Compound & System & Functional & Remark & ²⁷Al isotropic hyperfine coupling constant [MHz] & ²⁷Al dipolar hyperfine coupling b (A$_{∥}$ = a$_{iso}$ + 2b) [MHz] \\
\hline
w-AlN & Zn$_{\mathrm{Al}}$, charge +1, spin 1, about Cs symmetry, nucleus: Al with 4 N at 1.88 to 1.89 Å, 3.74 Å from the atom with the most spin, mean of 2 alike & DD-PBE0 on HSE06 geometries & the isotropic part lacks core polarization & -4.32 & 0.80 \\
alpha-Al$_{2}$O$_{3}$ & nearest-neighbor Ga$_{\mathrm{Al}}$–Hf$_{\mathrm{Al}}$ pair, charge 0, spin 1/2, about C3 symmetry, nucleus: Al with 6 O at 1.84 to 1.99 Å, 3.37 Å from the atom with the most spin, mean of 3 alike & PBEsol on HSE06 geometries & this charge is never the stable one; the isotropic part lacks core polarization & 6.21 & 0.49 \\